DFT-r2SCAN predicts that K2CN2 [C2/m] (at 300 K) has a four phonon percent of heat carrying phonons scattering of 13 and a tunnelling percent of conductivity of 6.

DFT-r2SCAN gives CaH2F4 [Fddd, no. 70] (temperature: 300 K) a four phonon percent of heat carrying phonons scattering of 15.

r²SCAN+U predicts that BaMo2O16P4 [P2_1/c, no. 14] (temperature: 300 K) has a four phonon percent of heat carrying phonons scattering of 13 and a tunnelling percent of conductivity of 28.

r²SCAN+U gives silver jarosite (AgFe3S2O14H6) (temperature: 300 K) a four phonon percent of heat carrying phonons scattering of 24 and a tunnelling percent of conductivity of 36.